{"formula": "LiBiMgCl6", "sg": "R3, No. 146", "case": "(0001) slab, against: GaAs", "xc": "band alignment (HSE06, as a correction to r²SCAN+rVV10)", "barrier for electrons from GaAs by HSE06 [eV]": 0.22, "barrier for holes from GaAs by HSE06 [eV]": 2.98, "limiting barrier from GaAs by HSE06 [eV]": 0.22}